Formula & Symmetry & Theory & Remark & Result & experiment \\
\hline
BiGaHfO5 & C2/c & HSE & - & ε_∞ 4.61; RI 2.15; n_max − n_min 0.137; reflectance in the transparent region below the gap 0.133; electronic polarizability volume 14.2 Å³ per formula unit & - \\
BaSi2O5 & Pnma & r²SCAN & - & ε_∞ 2.63; ionic dielectric constant 5.06; RI 1.62; n_max − n_min 0.028; reflectance in the transparent region below the gap 0.056; electronic polarizability volume 10.2 Å³ per formula unit & refractive index = 1.617 (sanbornite (β, orthorhombic), at 589 nm, single value for biaxial crystal) \\
SrRhRuO6 & P312 & PBEsol+U & - & ε_∞ 18.6; ionic dielectric constant 8.31; RI 4.32; n_max − n_min 2.745; reflectance in the transparent region below the gap 0.389; electronic polarizability volume 24.8 Å³ per formula unit & - \\
TiMo(PO4)3 & R3c & r²SCAN+U and HSE06 & has imaginary modes & ε_∞ 3.54; RI 1.88; n_max − n_min 0.061; reflectance in the transparent region below the gap 0.094; electronic polarizability volume 25.2 Å³ per formula unit; highest polar longitudinal optical phonon frequency 1263 cm-1 & - \\
K6MnS4 & P6_3mc & HSE & - & ε_∞ 3.25; RI 1.80; n_max − n_min 0.014; reflectance in the transparent region below the gap 0.082; electronic polarizability volume 32.4 Å³ per formula unit & - \\
Ag2NiFeF7 & Imma & r²SCAN+U and HSE06 & - & ε_∞ 2.70; ionic dielectric constant 5.50; RI 1.64; n_max − n_min 0.029; reflectance in the transparent region below the gap 0.059; electronic polarizability volume 12.5 Å³ per formula unit & - \\
Ba2Cu(OH)6 & P21/c & HSE & - & ε_∞ 2.99; RI 1.73; n_max − n_min 0.032; reflectance in the transparent region below the gap 0.071; electronic polarizability volume 15.5 Å³ per formula unit & - \\
FeIn2AlO6 & R3 & HSE & - & ε_∞ 4.29; RI 2.07; n_max − n_min 0.075; reflectance in the transparent region below the gap 0.122; electronic polarizability volume 13.5 Å³ per formula unit & - \\